{"compound": "Si(100)(2×1) with two H atoms per dimer (one on each Si)", "system": "etch step (*Si)2(*SiH)SiF + HF(g) → (*Si)2SiF2 + *SiH2 (HF breaking the Si-Si dimer bond; biaxially strained by +2%), cell area 1.23 nm²", "method": "rev-vdW-DF2//r²SCAN+rVV10", "remark": "not checked against measurements", "adsorption energy before reaction (negative if bound) [eV]": -0.37, "reaction energy (from the separated reactants to the product) [eV]": -1.48}
{"compound": "low-cristobalite SiO2(101) carrying 4.9 single silanol (≡Si–OH) sites per nm²", "system": "etch step (*O)Si(OH)3 + HCOOH(g) → *OH + Si(OCHO)(OH)3(g) (HCOOH breaking the last Si-O back bond; once the site has reacted with 2 H2O), cell area 1.63 nm²", "method": "HSE06-D3(BJ)//r²SCAN+rVV10 with a ωB97M-V cluster correction", "remark": "not checked against measurements", "adsorption energy before reaction (negative if bound) [eV]": -0.85, "reaction energy (from the separated reactants to the separated products) [eV]": 0.89, "reaction energy (from the separated reactants to the adsorbed products, before desorption) [eV]": -0.33, "desorption energy of the gaseous product [eV]": 1.22}